Simulation summary

crystal; space group; functional; volume per atom [Å^3/atom]
orthorhombic Ga₃AlBSb₅; #44; PBEsol; 26.4